Q: What does DFT-PBEsol give for the band of the antisymmetric Si-O stretch of O bonded to two Si (one mode per cell) at the reacting site after the step O-SiMe3* + SiCl4 → O-SiCl3* + SiMe3Cl (earlier: SiMe3(NMe2) binds at O-H and loses NMe2 as HNMe2) on α-cristobalite SiO2(101) with 4.9 single silanols per nm² (1.6 nm² cell) (remark: not checked against measurements; the product may have lower forms)?
A: The infrared intensity I⊥ (per cell, field perpendicular to the surface plane) is 390 km/mol.